A Si dangling bond (backed by three Si, a centre of the Pb family) near the interface of SiO2 on Si0.75Ge0.25(110) strained to Si (0.9 Å into the Si0.75Ge0.25 from interface 1, total charge 0, reaction: Si• + NH3 → Si-NH2 + H) was studied in r2SCAN meta-GGA (remark: one path at one site in one model; the bonds that change differ from those named; the released atom ends up bonded, not free; the products have a lower arrangement; not checked against measurements), where its final-state energy relative to the isolated neutral dangling bond and gas-phase NH3 equals 0.52 eV.
Within HSE06 hybrid DFT, Ge_2O≡Ge dangling bond near the Ge(001)/Al2O3 interface (0.3 Å into the Ge from interface 2, the lower (001) face of Ge against Al2O3, total charge 0, reaction: Ge• + NH3 → Ge-NH2 + H) (remark: one path at one site in one model; the bonds that change differ from those named; the released atom ends up bonded, not free; not checked against measurements) is found to have a final-state energy relative to the isolated neutral dangling bond and gas-phase NH3 of 0.70 eV.